Calculated properties

Within HSE06 hybrid DFT, a Ga–Ta defect pair (Ga_Zr–Ta_Zr) in monoclinic zirconium dioxide [P2_1/c] (lowest formation energy configuration for each q) (remark: the supercell may bias an open shell's anisotropy; not checked against measurements) is found to have a slope of the formation energy with tensile biaxial strain in the (001) plane (charge -1, Fermi level at the valence band top) of 154 meV/% and a slope of the formation energy with tensile strain under uniaxial stress along [100] (charge -1, Fermi level at the valence band top) of -5 meV/%.

Within r2SCAN meta-GGA, a Si–Si defect pair (Si_Hf–Si_Hf) in monoclinic hafnia [P2_1/c] (lowest formation energy configuration for each q) (remark: the supercell may bias an open shell's anisotropy; not checked against measurements) is found to have a slope of the formation energy with tensile biaxial strain in the (001) plane (charge +1, Fermi level at the valence band top) of 136 meV/% and a slope of the formation energy with tensile strain under uniaxial stress along [100] (charge +1, Fermi level at the valence band top) of 1 meV/%.